Calculated properties

At the optB88-vdW//r2SCAN+rVV10 level, an inhibitor layer of 2,2,6,6-tetramethyl-3,5-heptanedione (enol) (bound by Hthd + OH* → C11H19O2* + H2O) on OH-terminated amorphous SiO2 (4.1 OH nm⁻²) (surface cell area 1.45 nm²) (remark: r2SCAN+rVV10 missed its lab check on layers' densities and losses; one patch of a glass that a learned potential made; the full layer is unfavourable at 200 °C and 100 Pa; the slab has a lower form) shows a saturation coverage (until sites run out or further molecules gain over 0.6 eV less than the first) of 1.4 molecules per nm².
At the r2SCAN+rVV10 level, an inhibitor layer of trimethylamine (bound by NMe3 → NMe3*) on amorphous HfO2 with 6.7 OH per nm² (1.19 nm² cell) (remark: this method missed its lab check on layers' densities and losses; one more molecule would fit; one patch of a glass that a learned potential made; this layer may not form) shows a saturation coverage (until sites run out or further molecules gain over 0.5 eV less than the first) of 1.7 molecules per nm².
According to r2SCAN+rVV10, an inhibitor layer of hexanethiol (bound by HexSH → C6H13S* + ½ H2) on bare copper(111) (surface cell area 1.48 nm²) (remark: this method missed its lab check on layers' densities and losses) has a saturation coverage (until sites run out or further molecules gain over 1.3 eV less than the first) of 6.1 molecules per nm².
At the HSE06-D3(BJ)//r2SCAN+rVV10 level, an inhibitor layer of trichloro(propyl)silane (bound by Si(nPr)Cl3 + H* → SiC3H7Cl2* + HCl) on amorphous Si3N4 with 4.3 NH2 and 4.3 NH per nm² (1.16 nm² cell) (remark: r2SCAN+rVV10 missed its lab check on layers' densities and losses; one patch of a glass that a learned potential made; sensitive to the site; the slab has a lower form) shows a saturation coverage (until sites run out or further molecules gain over 0.8 eV less than the first) of 2.6 molecules per nm².
According to optB88-vdW//r2SCAN+rVV10, an inhibitor layer of (dimethylamino)dimethyl(octyl)silane (bound by SiMe2(nOct)(NMe2) + H* → SiC10H23* + C2H7N) on OH-terminated amorphous Al2O3 (7.2 OH nm⁻²) (surface cell area 1.11 nm²) (remark: r2SCAN+rVV10 missed its lab check on layers' densities and losses; one patch of a glass that a learned potential made; the slab has a lower form) has a saturation coverage (until sites run out or further molecules gain over 0.8 eV less than the first) of 2.7 molecules per nm².
At the RPBE//r2SCAN+rVV10 level, an inhibitor layer of butanethiol (bound by BuSH → C4H9S* + H*) on bare NiSi(010), in the setting Pnma, whose b is the shortest axis (1.13 nm² cell) (remark: r2SCAN+rVV10 missed its lab check on layers' densities and losses; the slab has a lower form) shows a saturation coverage (until sites run out or further molecules gain over 1.6 eV less than the first) of 4.4 molecules per nm².
According to optB88-vdW//r2SCAN+rVV10, an inhibitor layer of chlorotrimethylsilane (bound by SiMe3Cl → SiC3H9* + Cl*) on bare tungsten(110) (surface cell area 1.48 nm²) (remark: r2SCAN+rVV10 missed its lab check on layers' densities and losses; its electronic state is in doubt) has a saturation coverage (until sites run out or further molecules gain over 0.6 eV less than the first) of 2.0 molecules per nm².
At the HSE06-D3(BJ)//r2SCAN+rVV10 level, an inhibitor layer of acetylacetone (enol) (bound by Hacac + OH* → C5H7O2* + H2O) on OH-terminated amorphous TiO2 (4.1 OH nm⁻²) (surface cell area 1.46 nm²) (remark: r2SCAN+rVV10 missed its lab check on layers' densities and losses; one patch of a glass that a learned potential made; sensitive to the site) shows a saturation coverage (until sites run out or further molecules gain over 1.0 eV less than the first) of 2.0 molecules per nm².
According to rev-vdW-DF2//r2SCAN+rVV10, an inhibitor layer of 1,2-ethanedithiol (bound by ethanedithiol → C2H5S2* + ½ H2) on bare ruthenium(0001) (surface cell area 1.57 nm²) (remark: r2SCAN+rVV10 missed its lab check on layers' densities and losses) has a saturation coverage (until sites run out or further molecules gain over 2.0 eV less than the first) of 3.8 molecules per nm².
According to r2SCAN+rVV10, an inhibitor layer of 3-hexyne (bound by hexyne → C6H9* + ½ H2) on bare cobalt(0001) (surface cell area 1.47 nm²) (remark: this method missed its lab check on layers' densities and losses) has a saturation coverage (until sites run out or further molecules gain over 2.0 eV less than the first) of 3.4 molecules per nm².
At the optB88-vdW//r2SCAN+rVV10 level, an inhibitor layer of butanoic acid (bound by nPrCOOH → C4H7O* + O* + ½ H2) on bare molybdenum(110) (surface cell area 1.54 nm²) (remark: r2SCAN+rVV10 missed its lab check on layers' densities and losses; the first product reacted further) shows a saturation coverage (until sites run out or further molecules gain over 1.9 eV less than the first) of 4.6 molecules per nm².
At the optB88-vdW//r2SCAN+rVV10 level, an inhibitor layer of butanethiol (bound by BuSH → C4H9S* + ½ H2) on clean TiN (100) facet (surface cell area 1.78 nm²) (remark: r2SCAN+rVV10 missed its lab check on layers' densities and losses; its electronic state is in doubt) shows a saturation coverage (until sites run out or further molecules gain over 0.7 eV less than the first) of 5.6 molecules per nm².